Simulation summary

Task: estimate the HISS result for a substitutional K impurity at the Ca site (site 1 of 2) in AgRuCa₂O₆ (space group R3) (substitution level 1/14).
Answer: calculated widest gap near the Fermi level 1.285 eV, net spin moment of the cell 6 μB and largest spin moment on one atom 1.828 μB

Task: estimate the r²SCAN50 result for Ti substituting for Cu in chalcopyrite CuAlSe2 (space group I-42d) (1 in 10) (remark: doubtful).
Answer: calculated widest gap near the Fermi level 3.296 eV and net spin moment of the cell 3 μB
In the lab, undoped CuAlSe2 (chalcopyrite, I-42d) shows a band gap of 2.67 eV.